Calculated properties

## vacuum-separated Hf₀.₅Zr₀.₅O₂ (001) slab containing 2 cation planes and constructed from the non-centrosymmetric orthorhombic structure (space group Pca2_1), polar axis along c, alternating Hf and Zr planes, 2 H₂O adsorbed per 26 Å² surface cell on each side
r2SCAN+rVV10 results
remark: not checked against measurements; it may have no barrier to the lower form; only metastable
mean cation–O bond length for 4-coordinate O on the positively polarized surface: 2.23 Å
mean net Bader charge of O coordinated to 4 metal atoms at the positive polar face: -1.34 e
average cation–OH bond length for 2-fold coordinated OH on the positive polar surface: 2.20 Å
⟨q_Bader⟩ for OH coordinated by 2 cations on the positive polar face: -0.70 e

## vacuum-separated HfO₂ (001) slab containing 6 cation planes and constructed from the non-centrosymmetric orthorhombic structure (space group Pca2_1), polar axis along c, uptake of 1 HCl per face per 26 Å² cell, face polarity as cut
r2SCAN+rVV10 results
remark: not checked against measurements; the film left that phase as it relaxed, and what it became depends on the search
mean cation–O bond length for 4-coordinate O on the positively polarized surface: 2.19 Å
mean net Bader charge of O coordinated to 4 metal atoms at the positive polar face: -1.35 e
average cation–OH bond length for 2-fold coordinated OH on the positive polar surface: 2.13 Å
⟨q_Bader⟩ for OH coordinated by 2 cations on the positive polar face: -0.70 e

## vacuum-separated ZrO₂ (111) slab containing 5 cation planes and constructed from the non-centrosymmetric orthorhombic structure (space group Pca2_1), polar axis ∥ c, double-sided HCl adsorption at 1 per 46 Å² per face
r2SCAN+rVV10 results
remark: not checked against measurements; it may have no barrier to the lower form; only metastable
⟨dM–O⟩ for μ_4-O at the negative polar surface: 2.20 Å
mean QTAIM charge of O coordinated by 4 cations at the negative-polarization surface: -1.33 e
mean metal–OH distance for OH bonded to 2 metal atoms at the negative polar face: 2.17 Å
average net Bader charge of 2-fold cation-coordinated OH at the negative polar surface: -0.70 e